Q: What does r²SCAN give for LaRhPtP2 (space group P4/nmm)?
A: The resistivity times mean free path along worst axis is 40.0 ×10⁻¹⁶ Ω m².